Computed values

* clean W(110) vs. amorphous SiO2 with 4.1 OH/nm², initial uptake of trimethylaluminium after the inhibitor (dimethylamino)trimethylsilane (100 Pa; a layer with a one-molecule gap in each cell wherever it stays), precursor pressure of 10 Pa: transition-state theory on optB88-vdW//r2SCAN+rVV10 (no better than guessing on published processes) (remark: r2SCAN+rVV10 missed its lab check on sticking probabilities; first steps on ideal surfaces, not a film's selectivity; one patch of a glass that a learned potential made; the slab has a lower form; this approach missed its lab check on selectivity; uptake on SiO2 is rough; uptake on W(110) may be too high) log10 of the uptake rate ratio of W(110) to SiO2 at 150 °C 2.6, log10 of the uptake rate ratio of W(110) to SiO2 at 250 °C 3.3